DFT results

| formula | system | functional | remark | distance from the emptied site to the nearest Ru (after relaxation) [Å] | distance from the emptied site to the nearest O (after relaxation) [Å] | distance from the emptied site to the nearest N (after relaxation) [Å] | distance from the emptied site to the nearest Al (after relaxation) [Å] | distance from the moved N to the nearest Ru (after relaxation) [Å] | distance from the moved N to the nearest O (after relaxation) [Å] |
|---|---|---|---|---|---|---|---|---|---|
| shorted thin-film capacitor of wurtzite-structured AlN(0001) with O-terminated RuO$_{2}$(101) as top and bottom electrodes | 8 cation planes thick, rutile RuO2 strained to fit the film, single domain, polarized from bottom to top, with one N moved from the film's outermost layer into the electrode at the bottom interface, one per 50 Å², neutral cell | r2SCAN+rVV10 | not checked against measurements; an electrode reconstructed; the vacancy moved or changed its form; the defect may be spread over several sites | 1.96 | 0.75 | 2.44 | 2.54 | 1.76 | 2.57 |